compound  system  theory  remark  top-interface n-type SBH change from its stoichiometric value [eV]
a shorted capacitor of polar (Pca21) HfO2 (001) between Mo(110) electrodes  8 cation planes thick, bcc Mo strained to fit the film, abrupt single-domain model, polarization counted from cubic fluorite, with 1/2 O removed for each outermost cation at its top interface, polarized toward the top interface  r2SCAN+rVV10  not checked against measurements  -1.39
a shorted capacitor of polar (Pca21) Hf0.5Zr0.5O2 (001) between Mo(110) electrodes  8 cation planes thick, ordered alloy, bcc Mo strained to fit the film, abrupt single-domain model, polarization counted from cubic fluorite, with 1 O added for each outermost cation at its top interface, polarized toward the top interface  r2SCAN+rVV10  not checked against measurements  0.06
short-circuited TiN(111)/Hf0.5Zr0.5O2(001)/TiN(111) capacitor with a polar Pca2_1 film and Ti-terminated electrodes  film 8 cation planes thick, ordered alloy, rock-salt TiN strained in-plane to the film, abrupt one-domain model, polarization measured against cubic fluorite, O depleted by 1/2 per outermost cation at the top interface, polarization toward the top interface  PBEsol on r2SCAN+rVV10 geometries  not checked against measurements; the film became distorted at an interface; the reference film became distorted at an interface  0.03
TiN/AlN/TiN stack in short circuit ((0001)-oriented wurtzite film, Ti-terminated (111) electrodes)  8 cation planes thick, rock-salt TiN strained to fit the film, abrupt single-domain model, with 1/3 N added for each outermost cation at its top interface, polarized toward the top interface  PBEsol on r2SCAN+rVV10 geometries  not checked against measurements; sensitive to spin in the reference capacitor  0.51
Pca2_1 Hf0.5Zr0.5O2(111) ferroelectric capacitor with Pt(111) electrodes under short-circuit boundary conditions  6 cation planes thick, ordered alloy, fcc Pt strained to fit the film, abrupt single-domain model, polarization counted from cubic fluorite, with 1/2 H added for each outermost cation at its top interface, polarized toward the top interface  TASK on r2SCAN+rVV10 geometries  not checked against measurements; an electrode reconstructed; an electrode reconstructed in the reference capacitor  -0.30
MFM capacitor at V = 0 (film: Pca21 HfO2 (001), both electrodes: W (110))  8 cation planes thick, bcc W strained to fit the film, abrupt single-domain model, polarization counted from cubic fluorite, with 1/2 N added for each outermost cation at its top interface, polarized away from the top interface  RPBE on r2SCAN+rVV10 geometries  not checked against measurements  0.08
wurtzite Al0.67Sc0.33N(0001) film sandwiched between two Mo(110) electrodes under short-circuit boundary conditions  8 cation planes thick, ordered alloy with zigzag chains of the rarer cation, bcc Mo strained to fit the film, abrupt single-domain model, with 1/3 N removed for each outermost cation at its top interface, polarized away from the top interface  PBEsol on r2SCAN+rVV10 geometries  not checked against measurements  -0.20
short-circuited TaN(111)/Hf0.5Zr0.5O2(001)/TaN(111) capacitor with a polar Pca2_1 film and Ta-terminated electrodes  ordered alloy slab spanning 8 cation planes, NaCl-structure TaN constrained to the film's in-plane lattice, one domain, abrupt interfaces, 1/2 extra nitrogen per outermost cation at the top interface, P referenced to cubic fluorite and pointing away from that interface  PBEsol on r2SCAN+rVV10 geometries  not checked against measurements; an electrode reconstructed; an electrode reconstructed in the reference capacitor  0.03